DFT-r2SCAN gives intermetallic Ti$_{3}$IrCo$_{2}$(10$\bar{1}$0) surface in P$\bar{3}$m1, No. 164 (3.7 Å slab) (remark: doubtful) a magnetic moment of 0.02 μ_B/atom.